1. Hg2SnGeP4 (space group I-4): MACE-MPA-0+D3(BJ) (machine-learned potential) incompressibility 77 GPa
2. Nb2V2N5 (space group Cm): GGA-PBEsol mean atomic volume 10.1 Å3/atom
3. NbPd9Ag2 (space group P4/mmm), neutral antisite Ag on the Pd sublattice (AgPd) (site 2 of 4), 24-site supercell: r²SCAN near-Fermi-level density of states (DOS, window half-width ≈ 0.4 eV) 0.687 states/eV per atom
4. Ti5NbAl2C4 (space group P-3m1): DFT-LDA (remark: doubtful: it includes the strain energy of another functional's geometry) formation enthalpy -0.81 eV atom⁻¹
5. SrLa3Zn2 (space group P4/mmm), (101) surface, 7.2 Å film: GGA-PBEsol surface energy γ 0.85 J/m^2
6. Ni3Se4O10Cl2 (space group C2/m), neutral O vacancy (site 1 of 3), 38-atom cell: PBEsol+DMFT (remark: not the ground state) largest long-lived d-shell local moment in the paramagnetic state 1.876 μB, largest instantaneous d-electron local moment 1.910 μB
7. Cd5Zn2Se3Te4 (space group R3m), neutral Zn vacancy (next to 1 Se and 3 Te), 42-atom cell, from the pure elements: GGA-PBEsol E_f 2.54 eV
8. La3AuZn2, film with its surfaces parallel to the (110) planes, approximately 8 Å thick: HSE12s+SOC calculated bandgap energy 0.00 eV
9. In2Te3 (space group R-3c), (10-11)-oriented surface, slab thickness = 9.2 Å: r²SCAN calculated bandgap energy 0.69 eV [measured: bulk In2Te3 (F-43m): band gap 1.0 eV (298 K)]
10. Y2CoAg (space group P4/mmm), Al dopant on a Co site (AlCo), 1/8 substitution: HSE near-Fermi-level density of states (DOS, window half-width ≈ 0.4 eV) 0.531 states/eV per atom, spin polarization around the Fermi energy 4.03 %, highest spin moment of any atom 1.857 μB
11. Mg5Au6Ga (space group Immm), (001) surface, 6.9 Å film: GGA-PBEsol work function Φ 4.13 eV
12. Mg2Pd4AuBi (space group R-3m): r²SCAN mean atomic volume 17.1 Å3/atom
13. Sr4Zn4Bi3AsF4 (space group I4mm): HISS calculated bandgap energy 0.87 eV
14. Y3ScAl4 (space group Im-3m): HSE03 near-Fermi-level density of states (DOS, window half-width ≈ 0.4 eV) 0.357 states/eV per atom
15. MoPt2Si3 (space group Pmc21), Ir dopant on a Pt site (IrPt) (10-fold site), 1/8 substitution: r2SCAN+SOC substitutional energy -0.07 eV
16. PbFCl-type CaHCl (space group P4/nmm), Lu substituting for Ca, 1 in 8: r²SCAN unit cell dimension a 3.730 angstrom, c 7.261 angstrom, average distance from the impurity site to the 4 nearest atoms 2.117 angstrom, atomic volume change ΔΩ/Ω0 0.867 %
17. Rb2ReFCl5 (space group I4mm), neutral F monovacancy (VF), 36-atom supercell, elemental reference states: HSE (remark: doubtful: it includes the strain energy of another functional's geometry) E_f 4.35 eV
18. Mg4SeTe3 (space group R3m), (11-20)-oriented surface, slab thickness = 8.9 Å: HSEsol E_vac − E_VBM 6.44 eV
19. LiScRu2O6 (space group Pmc21): GGA-PBEsol mean atomic volume 9.9 Å3/atom
20. Ti2Al (space group Pnma), (0 1 0)-oriented surface, slab thickness = 9.0 Å: r2SCAN+D3(BJ) calculated bandgap energy 0.00 eV
21. Ag4TeO5 (space group I4/m), (0 0 1)-oriented surface, slab thickness = 7.8 Å: GGA-PBEsol EA 5.46 eV
22. HfSnS3Te (space group P3m1), Sb dopant on a S site (SbS) (site 2 of 3), 1/12 substitution: r2SCAN+D3(BJ) (remark: doubtful) near-Fermi-level density of states (DOS, window half-width ≈ 0.4 eV) 0.243 states/eV per atom
23. SrO (space group P42/mnm): WC (remark: doubtful: it includes the strain energy of another functional's geometry) formation enthalpy -2.65 eV atom⁻¹ [measured: SrO (rock salt, Fm-3m): formation enthalpy -141 kcal/mol, or -3.06 eV/atom]
24. MnAsS4, neutral antisite As on the S sublattice (AsS) (next to 1 As and 2 Mn) in a sheet, 36-site supercell: r²SCAN near-Fermi-level density of states (DOS, window half-width ≈ 0.4 eV) 0.186 states/eV per atom, spin polarization around the Fermi energy -15.78 %, total spin magnetic moment of the cell 13.62 μB, highest spin moment of any atom 2.957 μB